DFT results

formula & case & theory & remark & adsorbate binding energy E$_b$ (more negative = stronger binding) [eV] \\
\hline
acetic acid adsorbed on Si(100)-(2×1), with one Cl on each dimer atom & coverage 0.85 per nm², intact & CCSD(T)-corrected RPA+rSE//r2SCAN+rVV10 & not checked against measurements & -0.28 \\
HfCp(NMe2)3 adsorbed on α-cristobalite SiO2(101) with 4.9 single silanols per nm² & coverage 0.61 per nm², intact & ωB97M-V//r2SCAN+rVV10 & the same calculation in r2SCAN+rVV10 missed its lab check & -1.12 \\
acetylacetone (enol) adsorbed on hydroxylated monoclinic HfO2(-111), with 2.3 terminal OH, 2.3 bridging OH and 2.3 H2O per nm² & coverage 0.76 per nm², intact & RPA+rSE@PBEsol//r2SCAN+rVV10 & not checked against measurements; at best metastable, as a reacted form is lower in r2SCAN+rVV10 & -1.24 \\